DFT results

Compound & Symmetry & System & Method & Result \\
\hline
titanium disilicide & Cmcm & magnesium hopping between interstitial positions, cell edges ordered a < c < b & DFT (r2SCAN) & magnetic moment of Mg in the lowest-energy state 0 Bohr magnetons; relaxation volume Ω_rel of the lowest-energy state 25.5 Å3; closest Mg-Si contact in the lowest-energy structure 2.42 Å; closest Mg-Ti contact in the lowest-energy structure 2.59 Å \\
niobium disilicide & P6222 & added Mg atom, on a Si site, having kicked out the Si atom & DFT (r2SCAN) & local magnetic moment on Mg 0 Bohr magnetons; defect relaxation volume 22.8 Å3; d_min(Mg-Si) 2.32 Å; d_min(Mg-Nb) 2.55 Å \\